According to r2SCAN, double perovskite IrMgCa2O6 has a hole effective mass at 2° from the normal to the ab plane of 1.9 m_e, a mh* (∥ b) of 2.4 m_e and an effective hole mass along a direction 2° from the a axis of 3.2 m_e.